Simulation summary

Task: estimate the DFT (r2SCAN) result for tetragonal CoTa<sub>4</sub>B (P4/mcc).
Answer: resistivity–mean free path product along the worst axis 19.1 ×10⁻¹⁶ Ω m²

Q: What does DFT (r2SCAN) give for orthorhombic W<sub>2</sub>ZrB<sub>4</sub> (Immm)?
A: The absorptive part of the interband relative permittivity at 0.5 eV is 63, the absorptive part of the interband relative permittivity at 0.75 eV is 51, the absorptive part of the interband relative permittivity at 1 eV is 45, the absorptive part of the interband relative permittivity at 1.25 eV is 34, the absorptive part of the interband relative permittivity at 1.5 eV is 27 and the absorptive part of the interband relative permittivity at 2 eV is 21.